Simulation summary

Formula; Case; Theory; Remark; Result
a-Ga-Zn-O (cation ratio Ga:Zn = 2:1); "O atom (neighbours Ga at 1.87 Å (which has 4 O), Ga at 1.87 Å (4 O), Ga at 2.07 Å (3 O); 3.14 Å from the defect) at an O vacancy (charge 0; the missing O was bonded to 3 Ga; nearest metals Ga at 1.4 Å, Ga at 1.5 Å, Ga at 2.8 Å, Ga at 3.4 Å and Ga at 3.6 Å), broadening of 1 eV, energy axis shifted so the ZnO peak matches experiment"; LAK with a full core hole on r2SCAN geometries; "such values missed their lab check; a learned potential made the glass; includes a lasting rearrangement of the glass"; "onset energy of the oxygen K-edge NEXAFS spectrum at the 0.25 Mb level 532.37 eV; centre of gravity of the oxygen K-edge X-ray absorption spectrum over 528–548 eV 538.33 eV; E_peak of the O K-edge absorption (single peak) 534.0 eV"
InGaZnO4 (amorphous, quench rate = 3 K/ps); random O atom, without defects; r2SCAN with half a core hole; "such values missed their lab check; a learned potential made the glass"; "mean of 64 site-resolved O K-edge NEXAFS onsets (threshold of 0.25 Mb, spectra broadened by 1 eV and calibrated to the experimental peak of ZnO) 532.16 eV; lower end of the range of oxygen K-edge onsets across 64 sites (defined at 0.25 Mb, 1 eV spectral broadening, energy axis calibrated with the measured ZnO peak) 531.06 eV; onset energy E_onset of the O K absorption edge at 0.25 Mb (largest of 64 site values, 1 eV broadening, calibrated against the measured ZnO peak) 533.64 eV; 1σ width of the distribution of O K-edge absorption onset energies over 64 sites 0.58 eV; average O K-edge XAS onset for the 8 atoms with 2 Ga and 1 Zn nearest neighbors (σ_abs = 0.25 Mb, 1 eV broadening, calibrated against the measured peak of ZnO) 532.73 eV"
amorphous In-Ga oxide (In:Ga = 1:2); O atom (neighbours Ga at 1.85 Å (which has 5 O), Ga at 1.93 Å (5 O), In at 2.18 Å (5 O)), defect-free, quenched sample 1, 1 eV broadening, energy scale calibrated to ZnO's measured peak; r2SCAN with a full core hole; "such values missed their lab check; a learned potential made the glass"; "onset energy of the oxygen K-edge NEXAFS spectrum at the 0.25 Mb level 532.33 eV; centre of gravity of the oxygen K-edge X-ray absorption spectrum over 528–548 eV 538.69 eV; E_peak (O K-edge XAS, peak 1 of 3) 535.1 eV; energy of the 2nd of 3 peaks in the O K-edge XANES 540.2 eV; O K-edge XANES peak position (peak 3 of 3) 545.7 eV"
non-crystalline In–Ga–Zn oxide with [In]:[Ga]:[Zn] = 2:3:1; O atom (neighbours Ga at 1.80 Å (which has 4 O), Ga at 1.86 Å (5 O)), quenched structure 4, no defects, broadening of 1 eV, energy axis shifted so the ZnO peak matches experiment; r2SCAN with a full core hole; "such values missed their lab check; a learned potential made the glass"; "onset energy of the oxygen K-edge NEXAFS spectrum at the 0.25 Mb level 531.76 eV; centre of gravity of the oxygen K-edge X-ray absorption spectrum over 528–548 eV 538.56 eV; E_peak (O K-edge XAS, peak 1 of 4) 533.3 eV; energy of the 2nd of 4 peaks in the O K-edge XANES 536.4 eV; O K-edge XANES peak position (peak 3 of 4) 540.8 eV; X-ray absorption peak energy Ep (O K edge, 4th of 4 peaks) 545.6 eV"
non-crystalline In–Ga–Zn oxide with [In]:[Ga]:[Zn] = 2:1:3; O atom (neighbours Zn at 1.96 Å (which has 4 O), In at 2.09 Å (5 O), In at 2.13 Å (6 O), In at 2.40 Å (6 O)), quenched structure 6, no defects, broadening of 1 eV, energy axis shifted so the ZnO peak matches experiment; LAK with a full core hole on r2SCAN geometries; "such values missed their lab check; a learned potential made the glass"; "onset energy of the oxygen K-edge NEXAFS spectrum at the 0.25 Mb level 531.67 eV; centre of gravity of the oxygen K-edge X-ray absorption spectrum over 528–548 eV 538.39 eV; E_peak (O K-edge XAS, peak 1 of 2) 533.1 eV; energy of the 2nd of 2 peaks in the O K-edge XANES 536.0 eV"
non-crystalline In–Ga–Zn oxide with [In]:[Ga]:[Zn] = 3:2:1; O atom (neighbours Ga at 1.94 Å (which has 5 O), Ga at 2.08 Å (6 O), In at 2.14 Å (6 O), In at 2.29 Å (6 O)), quenched structure 5, no defects, broadening of 1 eV, energy axis shifted so the ZnO peak matches experiment; r2SCAN with a full core hole; "such values missed their lab check; a learned potential made the glass"; "onset energy of the oxygen K-edge NEXAFS spectrum at the 0.25 Mb level 532.55 eV; centre of gravity of the oxygen K-edge X-ray absorption spectrum over 528–548 eV 538.53 eV; E_peak (O K-edge XAS, peak 1 of 3) 534.6 eV; energy of the 2nd of 3 peaks in the O K-edge XANES 537.5 eV; O K-edge XANES peak position (peak 3 of 3) 538.9 eV"